Simulation summary

According to rev-vdW-DF2, N2H4 adsorbed on CH3-precovered Ru(0001) with 5.9 CH3 per nm² (supercell area of 1.02 nm²) has a closest N(ads)–Ru(surf) contact of 2.19 angstrom, a length of the N–H bond in the adsorbed state of 1.03 angstrom and an intra-adsorbate N–N bond length of 1.48 angstrom.